* Al₂Si₂O₇ (C2/m): r2SCAN CBM effective mass 0.42 m₀
* MgBeSn₂P₂As₂ (P1): PBEsol (remark: doubtful) CBM effective mass 0.22 m₀
* Cu2Al2Te3Se (C2): r2SCAN CBM effective mass 0.17 m₀
* Bi₂S₂Se (R-3m): LDA CBM effective mass 0.17 m₀
* In₂Ga₂AlAs₅ (I-4m2): r2SCAN CBM effective mass 0.05 m₀
* SnZnSeTe (P6₃mc): r2SCAN+rVV10 CBM effective mass 0.47 m₀
* LaSc₂O₄I (P4/mmm): r2SCAN CBM effective mass 0.76 m₀
* Pb₃HgSTe₃ (Amm2): PBEsol (remark: doubtful) CBM effective mass 0.21 m₀
* Ba₃CdN₂O (P4/mmm): OFR2 CBM effective mass 0.51 m₀
* lithium aluminum disulfide (P3m1): r2SCAN+D4 CBM effective mass 0.57 m₀
* Hf₂PtS₃Se₃ (P3m1): rVV10 CBM effective mass 0.46 m₀
* strontium aluminate (Pnma): MGGAC CBM effective mass 0.67 m₀
* Sc4Al3GaO12 (P-1): r2SCAN+rVV10 CBM effective mass 3.41 m₀
* Rb2SnCl4Br2 (I4/mmm): PBEsol CBM effective mass 0.41 m₀
* Cs₂PbSe₂O₈ (R-3m): EV93 (remark: doubtful) CBM effective mass 0.68 m₀
* CaAl₂C₂ (P-3m1): LAK CBM effective mass 0.41 m₀
* InAlB2As4 (Pmm2): HLE17 CBM effective mass 0.09 m₀
* Ge4RuP4 (P1): TPSS (remark: doubtful) CBM effective mass 0.24 m₀
* Mg₂Hg₂ZnS₅ (R3m): HLE17 CBM effective mass 0.22 m₀
* Cu₂TiTe₃ (Imm2): r2SCAN (remark: doubtful) CBM effective mass 0.79 m₀
* In2Al5As4P3 (R3m): PBEsol CBM effective mass 0.35 m₀
* Sr₂AuP (R3m): WC CBM effective mass 0.30 m₀
* Cs₂MgPbSe₄ (I-42m): PBEsol (remark: doubtful) CBM effective mass 0.86 m₀
* RbNaMg2P2 (P4mm): PBEsol CBM effective mass 0.19 m₀
* SrMgAsBr (P4/nmm): GLLB-SC CBM effective mass 0.26 m₀
* Na₂RaSiS₄ (I-42m): PBEsol CBM effective mass 0.48 m₀
* Rb₂KTeH (P4/mmm): LDA CBM effective mass 0.42 m₀
* Rb₂AuBi (Cmcm): PBEsol CBM effective mass 0.20 m₀
* CdZn₃SeTeS₂ (Pmm2): HLE16 CBM effective mass 0.22 m₀
* Cs₄AgAuPAs (Cm): optB88-vdW (remark: doubtful) CBM effective mass 0.39 m₀
* Cs₂KRbTe₂ (P-4m2): HSE06 CBM effective mass 0.32 m₀
* Rb₂AgNbO₄ (I-4): PBEsol CBM effective mass 0.69 m₀